First-principles data

amorphous phase of In-Ga-Zn-O with 1:1:2 cation stoichiometry, In atom (with a share of the trapped electrons; neighbours O at 2.12, 2.20, 2.26, 2.28 and 2.32 Å; nearest metal Ga at 2.93 Å; 3.22 Å from the defect) at interstitial H (charge -1; as a hydroxyl; nearest metals Zn at 2.3 Å, In at 2.5 Å, In at 2.8 Å, Zn at 2.8 Å and Ga at 3.1 Å) / LAK ΔSCF on r²SCAN geometries (remark: not checked against measurements; a learned potential made the glass; it may ionize in a larger cell; metals trap two of the electrons, and in HSE06 such forms are almost never as stable as charge +1; includes a lasting rearrangement of the glass; without the cell's charged background, about 0.2 eV higher per unit of positive charge) / In 3d chemical shift in binding energy, referenced to the average of all In sites in the defect-free film -0.80 eV
amorphous phase of In-Ga-Zn-O with 2:1:2 cation stoichiometry, Ga atom (bonded to 5 O; 2.60 Å from the defect) at interstitial H (charge -1; as a hydroxyl; nearest metals Zn at 2.4 Å, Ga at 2.5 Å, Ga at 2.6 Å, In at 2.8 Å and Ga at 2.8 Å) / HSE06 on r²SCAN geometries (remark: such values missed their lab check; a learned potential made the glass; the structure isn't a minimum in HSE06; it may ionize in a larger cell; metals trap two of the electrons, and in HSE06 such forms are almost never as stable as charge +1; includes a lasting rearrangement of the glass) / ⁷¹Ga C_Q -25.5 MHz
adsorbed C₂H₆ on the Mo–Si-terminated t-MoSi₂(110) surface (t = tetragonal) / rev-vdW-DF2 / shortest interfacial H–Mo bond, adsorbate H to surface Mo 2.14 Å / maximum C-H bond length within the adsorbate 1.13 Å / d(C–C) in the adsorbate 1.52 Å
reaction 2 Ir(acac)3(g) + 9 Al(N(CH3)2)3(g) → Ir2Al9(s) + 15 CH3NCH2(g) + 12 C2H4(g) + 12 HCN(g) + 12 CO(g) + 45/2 H2(g) + 6 CH4(g), acac: acetylacetonate / ωB97M-V with measured sublimation enthalpies and rev-vdW-DF2's formation energy of the solid (remark: this method missed its lab check) / ΔH_298K for the reaction 51.21 eV
gas-phase electron-impact dissociative ionization e + AlBr₂I → AlBrI⁺ + Br + 2e / PBE0-D3(BJ)//ωB97X-D3(BJ) (remark: not checked against measurements) / thermochemical threshold Eth(0 K) 11.50 eV
Mo on free-standing 1L h-BN with a V_B under +4% biaxial strain (tensile), adsorption site, 71-atom periodic sheet / r²SCAN+rVV10 / highest occupied molecular orbital (HOMO) energy with respect to the vacuum on the atom's side of the sheet -4.46 eV / bottom empty electronic level, measured from the vacuum level on the side where the atom sits -1.96 eV
one He atom on free-standing monolayer h-BN with a four-atom hole (one N and its three neighbours) whose 6 rim atoms each carry one H / HSE06-D3(BJ) on r²SCAN+rVV10 geometries (remark: r2SCAN+rVV10 missed its lab check on the few such cases measured; partly strain, at r2SCAN+rVV10's lattice constant) / permeation TS energy (gas-phase reference) 0.237 eV / energy difference between the permeation transition state and the physisorbed state 0.265 eV
amorphous Ga-Zn oxide (Ga:Zn = 1:2), Ga atom (neighbours O at 1.81, 1.83, 1.86 and 1.87 Å; nearest metal Zn at 2.82 Å; 4.49 Å from the defect) at an O vacancy (charge +1; the missing O was bonded to 4 Zn; nearest metals Zn at 1.8 Å, Zn at 2.2 Å, Zn at 2.2 Å, Zn at 2.5 Å and Zn at 3.3 Å) / HSE06 on r²SCAN geometries (remark: not checked against measurements; a learned potential made the glass; it may ionize in a larger cell; this method's Ga and In couplings were 30 to 70% too small in two measured radicals; the isotropic part lacks core polarization; this form is never the stable one in HSE06) / ⁶⁹Ga isotropic hyperfine coupling constant 93.0 MHz / principal value of A(⁶⁹Ga) with the smallest magnitude 91.0 MHz / principal ⁶⁹Ga hyperfine coupling constant of intermediate magnitude 91.0 MHz / ⁶⁹Ga hyperfine coupling Azz (largest-magnitude principal value) 98.0 MHz
Si-I, Tcᵢ, charge -1, spin 1, about Td symmetry, nucleus: Si with 4 Si at 2.35 to 2.36 Å, 5.93 Å from the atom with the most spin, mean of 12 alike / DD-PBE0 on HSE06 geometries (remark: sensitive to the k-mesh) / net spin within the atom's Voronoi cell 0.011 electrons
gas-phase dissociative electron attachment e⁻ + Ru(CO)3(NMe3) → Ru(CO)3⁻ + NMe3 / B2GP-PLYP-D3(BJ)//ωB97X-D3(BJ) (remark: not checked against measurements) / thermochemical threshold Eth(0 K) -0.18 eV
single Ru adatom at a close-packed step of Rh(100) / DFT-PBEsol (remark: the same calculation in r2SCAN+rVV10 missed its lab check on barriers; functionals disagree on its spin) / migration barrier on the upper terrace, by hopping 1.156 eV / energy barrier for hops parallel to the step, at its lower edge 0.942 eV / downhill hopping barrier across the step, from the upper edge 1.598 eV / step-edge (Ehrlich–Schwoebel) barrier for interlayer hopping, descent saddle minus terrace saddle 0.600 eV / interlayer diffusion barrier by the exchange (push-out) mechanism, from the upper step edge 0.877 eV / ES barrier for descent by exchange, E_saddle(step) − E_saddle(terrace) -0.121 eV
α-quartz SiO₂(0001) with 9.7 geminal OH groups per nm², etch step (*O)SiF3 + HF(g) + H2O(g) → *OH + H2O(g) + SiF4(g) (HF breaking the last Si-O back bond, with H2O as the proton's relay; once the site has reacted with 1 HF), lateral cell area of 1.44 nm² / r²SCAN+rVV10 (remark: this method missed its lab check on barriers; a higher saddle may lie on the way) / ETS − E_intermediate 1.10 eV / energy of the TS referenced to the separated reactants -0.29 eV / reverse barrier from an intermediate 1.14 eV / largest cumulative energy rise from any state to a later one on the reaction and desorption pathway 1.21 eV
the reaction HI* + Br* → HBr* + I* on Mo(110) / harmonic transition-state theory on optB88-vdW//rev-vdW-DF2 (remark: the same calculation in rev-vdW-DF2 missed its lab check on barriers) / 200 °C forward rate constant per site at unit coverages, log10(k/s⁻¹) 10.7 / 300 °C forward rate constant per site at unit coverages, log10(k/s⁻¹) 11.0 / 400 °C forward rate constant per site at unit coverages, log10(k/s⁻¹) 11.2 / common logarithm of the rate constant of the back reaction in s⁻¹ per site, at 300 °C and unit coverages 11.9
amorphous phase of In-Ga-Zn-O with 1:3:6 cation stoichiometry, 12 O atoms (those within 4 Å of the defect) at an O vacancy holding one H (charge -1; as H on metal; the missing O was bonded to 2 In, 1 Ga and 1 Zn; nearest metals In at 2.0 Å, Zn at 2.0 Å, Ga at 2.5 Å, In at 2.6 Å and Zn at 3.1 Å) / DFT-r2SCAN (remark: not checked against measurements; a learned potential made the glass; the structure isn't a minimum in HSE06; metals trap two of the electrons, and in HSE06 such forms are almost never as stable as charge +1; includes a lasting rearrangement of the glass; without the cell's charged background, about 0.2 eV higher per unit of positive charge) / average initial-state O 1s core-level binding energy shift relative to the same atoms in the defect-free structure 0.03 eV
the gas-phase dissociation HfFCl → HfCl + F / ωB97M-V//ωB97X-D3(BJ) (remark: not checked against measurements) / bond dissociation energy at 0 K 6.81 eV
monoclinic InGaZnO₄ (P2/m, No. 10), (Zn_{Ga} + Hᵢ) complex, cation-ordered supercell, global-minimum configuration found per charge state / DFT-HSE06 (remark: the supercell may bias an open shell's anisotropy; not checked against measurements) / ∂E^f/∂ε_biax, (001) plane, tensile ε > 0, q = +1, EF = VBM 32 meV/% / ∂E_form/∂ε for [100] uniaxial loading with free lateral relaxation, tensile strain positive, charge +1, Fermi energy at the VBM 7 meV/%